DFT results

formula, space group, case, method, average volume per atom [Å3/atom]
Pd-Al compound Pd3Al, I4/mmm, -, MS-PBEl, 14
Y-Mo-Sn compound YMoSn, P4/nmm, -, GGA-PBEsol, 22
Ta-Nb-Mo compound Ta3Nb5Mo4, I4/mmm, -, BEEF-vdW, 17
Ga4AlN4As, I-4m2, at 5 gigapascals, HSE12, 13